Within DFT-HSE06, Os on Si's site in beta-Si3N4 [P63/m] (net spin 1 μB at charge +1 and 0 μB at charge 0) (remark: such energies were too low in their lab check) is found to have a vertical luminescence energy for conduction-band electron capture, initial defect charge +1 of 3.56 eV, an E_opt (vertical), electron photoionization to the conduction band from charge 0 of 4.92 eV, a vertical optical emission energy, defect to valence band, charge 0 before capture of 0.85 eV and an E_opt (vertical), hole photoionization to the valence band from charge +1 of 2.21 eV.
Within HISS, Mn at an interstitial site in diamond-cubic Ge [Fd-3m] (total spin moment of 5 μB in the +2 charge state and 4 μB in the +1 charge state) (remark: such values missed their lab check) is found to have a vertical luminescence energy for conduction-band electron capture, initial defect charge +2 of 0.32 eV, an E_opt (vertical), electron photoionization to the conduction band from charge +1 of 0.48 eV, a vertical optical emission energy, defect to valence band, charge +1 before capture of 0.58 eV and an E_opt (vertical), hole photoionization to the valence band from charge +2 of 0.74 eV.
Cu substituting for Hf in ZrHfO4 [Pc] (total spin moment of 1 μB in the -2 charge state and 0 μB in the -3 charge state) was studied in HISS (remark: such values missed their lab check), where its vertical luminescence energy for conduction-band electron capture, initial defect charge -2 equals 0.73 eV and its E_opt (vertical), electron photoionization to the conduction band from charge -3 equals 3.11 eV.
Within DFT-HSE06, Li substituting for Hf in baddeleyite-type HfO2 (total spin moment of 2 μB in the +1 charge state and 1 μB in the 0 charge state) (remark: the same atoms are lower as another defect; such energies were too low in their lab check) is found to have a vertical luminescence energy for conduction-band electron capture, initial defect charge +1 of 3.62 eV.
Within HISS, Mo substituting for Zr in monoclinic ZrO2 (total spin moment of 1 μB in the +1 charge state and 2 μB in the 0 charge state) (remark: the host also self-traps holes; such values missed their lab check) is found to have a vertical optical emission energy, defect to valence band, charge 0 before capture of 1.87 eV and an E_opt (vertical), hole photoionization to the valence band from charge +1 of 4.10 eV.
Re substituting for Si in 4H-SiC (at the h site of Si, total magnetic moment 1 μ_B for q = 0 and 0 μ_B for q = -1) was studied in DFT-r2SCAN (remark: such energies were too low in their lab check), where its vertical luminescence energy for conduction-band electron capture, initial defect charge 0 equals 0.18 eV, its E_opt (vertical), electron photoionization to the conduction band from charge -1 equals 0.60 eV, its vertical optical emission energy, defect to valence band, charge -1 before capture equals 2.00 eV and its E_opt (vertical), hole photoionization to the valence band from charge 0 equals 2.43 eV.
Within DFT-HSE06, Fe substituting for Ga in β-Ga2O3 (gallium site having 6 oxygen neighbours, mean distance 2.00 Å, excess of spin-up over spin-down worth 5 μB at charge 0 and 4 μB at charge -1) (remark: the host also self-traps holes; this level is far from its measurements; such energies were too low in their lab check) is found to have a vertical optical emission energy, defect to valence band, charge -1 before capture of 2.79 eV.
A Hf vacancy in hafnon (HfSiO4) (total spin moment of 1 μB in the +1 charge state and 0 μB in the 0 charge state) was studied in DFT-HSE06 (remark: such energies were too low in their lab check), where its vertical luminescence energy for conduction-band electron capture, initial defect charge +1 equals 4.76 eV and its E_opt (vertical), hole photoionization to the valence band from charge +1 equals 2.48 eV.
Tc at an interstitial site in diamond cubic Si (total spin moment of 0 μB in the +1 charge state and 1 μB in the 0 charge state) was studied in DFT-HSE06 (remark: such energies were too low in their lab check), where its vertical luminescence energy for conduction-band electron capture, initial defect charge +1 equals 0.51 eV, its E_opt (vertical), electron photoionization to the conduction band from charge 0 equals 0.54 eV, its vertical optical emission energy, defect to valence band, charge 0 before capture equals 0.60 eV and its E_opt (vertical), hole photoionization to the valence band from charge +1 equals 0.63 eV.
Sb substituting for Si complexed with a Ge vacancy in zinc blende SiGe [F-43m] (ordered alloy, total magnetic moment 1 μB for q = 0 and 0 μB for q = -1) was studied in DFT-r2SCAN (remark: the same atoms are lower as another defect; may be a broken-symmetry spin state; it has rearranged away from the named sites; a lower electronic state was found; such energies were too low in their lab check), where its vertical luminescence energy for conduction-band electron capture, initial defect charge 0 equals 0.27 eV and its E_opt (vertical), hole photoionization to the valence band from charge 0 equals 0.50 eV.
C at an interstitial site in wurtzite AlN [P63mc] (overall spin moment 0 μB when the defect charge is +2, 1 μB when it is +1, metastable arrangement when it is +2) was studied in DD-r2SCAN (remark: such values missed their lab check), where its vertical luminescence energy for conduction-band electron capture, initial defect charge +2 equals 2.57 eV, its E_opt (vertical), electron photoionization to the conduction band from charge +1 equals 5.59 eV, its vertical optical emission energy, defect to valence band, charge +1 before capture equals 1.06 eV and its E_opt (vertical), hole photoionization to the valence band from charge +2 equals 4.07 eV.
W at an interstitial site in alpha-GaN (overall spin moment 2 μB when the defect charge is +2, 1 μB when it is +1, metastable arrangement when it is +2) was studied in HISS (remark: such values missed their lab check), where its vertical luminescence energy for conduction-band electron capture, initial defect charge +2 equals 0.57 eV, its E_opt (vertical), electron photoionization to the conduction band from charge +1 equals 2.80 eV, its vertical optical emission energy, defect to valence band, charge +1 before capture equals 1.26 eV and its E_opt (vertical), hole photoionization to the valence band from charge +2 equals 3.48 eV.